Calculations on a Ru interstitial defect (Ruᵢ) in 4H-SiC (4H polytype, charge -1, spin 1/2, about C1 symmetry, nucleus: C with 4 Si at 1.80 to 2.02 Å and 1 Ru at 2.17 Å, 2.17 Å from the atom with the most spin) with DD-PBE0 on HSE06 geometries yield an A_iso(¹³C) of 1.87 MHz, a ¹³C anisotropic hyperfine parameter b (A∥ = a + 2b) of 4.14 MHz and a Voronoi atomic spin population ρ of 0.043 electrons.
Calculations on a defect pair of substitutional O and substitutional B (O_C–B_C) in C (space group Fd-3m, cubic) (charge 0, spin 1/2, about Cs symmetry, nucleus: C with 4 C at 1.53 to 1.55 Å, 2.33 Å from the atom with the most spin) with HSE yield an A_iso(¹³C) of 38.3 MHz, a ¹³C anisotropic hyperfine parameter b (A∥ = a + 2b) of 4.27 MHz, a Voronoi atomic spin population ρ of 0.036 electrons, a s-orbital spin population in the atom's PAW sphere of 0.006 electrons and a l = 1 component of the spin population in the atom's PAW sphere of 0.020 electrons.